Calculated properties

formula; system; functional; remark; result
amorphous InGaZnO4 (cooled at 270 K/ps); "In atom (bonded to 4 O; to 5 O without the defect; 3.24 Å from the defect) at an O vacancy holding two H (charge 0; as two H on metals; the missing O was bonded to 2 In and 2 Zn; nearest metals Zn at 1.8 Å, Zn at 2.0 Å, In at 2.2 Å, Ga at 3.4 Å and Ga at 3.5 Å)"; HSE06 on r2SCAN geometries; "such values missed their lab check, which had only other elements; a learned potential made the glass; includes a lasting rearrangement of the glass; the sign means little, as η is near 1"; ¹¹⁵In NMR quadrupolar coupling parameter C_Q -322 MHz
amorphous InGaZnO_x (In/Ga/Zn molar ratio 10/1/1); "In atom (bonded to 4 O; to 5 O without the defect; 3.33 Å from the defect) at interstitial H (charge -1; as a hydroxyl; nearest metals In at 2.6 Å, Ga at 2.7 Å, In at 2.7 Å, In at 3.1 Å and Zn at 3.2 Å)"; LAK on r2SCAN geometries; "such values missed their lab check, which had only other elements; a learned potential made the glass; metals trap two of the electrons, and in HSE06 such forms are almost never as stable as charge +1; includes a lasting rearrangement of the glass; the sign means little, as η is near 1"; ¹¹⁵In NMR quadrupolar coupling parameter C_Q -248 MHz
amorphous InGaZnO_x (In/Ga/Zn molar ratio 4/1/1); In atom (bonded to 4 O at 2.05 to 2.10 Å), defect-free, quenched sample 3; r2SCAN with semicore states; "such values missed their lab check, which had only other elements; a learned potential made the glass"; ¹¹⁵In NMR quadrupolar coupling parameter C_Q 75 MHz
amorphous InGaZnO_x (In/Ga/Zn molar ratio 3/2/1); "In atom (bonded to 5 O; 2.62 Å from the defect) at an O vacancy (charge +2; the missing O was bonded to 2 In and 1 Ga; nearest metals In at 2.2 Å, Ga at 2.3 Å, In at 2.6 Å, In at 3.0 Å and Ga at 3.4 Å)"; LAK on r2SCAN geometries; "such values missed their lab check, which had only other elements; a learned potential made the glass"; ¹¹⁵In NMR quadrupolar coupling parameter C_Q -506 MHz
amorphous In-Ga-Zn oxide (In:Ga:Zn = 3:1:1); "In atom (bonded to 5 O; 3.46 Å from the defect) at an O vacancy holding two H (charge 0; as two H on metals; the missing O was bonded to 3 In; nearest metals In at 2.0 Å, In at 2.2 Å, In at 2.5 Å, Zn at 2.6 Å and In at 3.6 Å)"; r2SCAN meta-GGA; "such values missed their lab check, which had only other elements; a learned potential made the glass"; "¹¹⁵In NMR quadrupolar coupling parameter C_Q -309 MHz; EFG asymmetry parameter η 0.78"
amorphous In-Ga oxide (In:Ga = 1:1); In atom (bonded to 5 O at 2.05 to 2.25 Å), defect-free, quenched sample 1; r2SCAN with semicore states; "such values missed their lab check, which had only other elements; a learned potential made the glass"; ¹¹⁵In NMR quadrupolar coupling parameter C_Q 360 MHz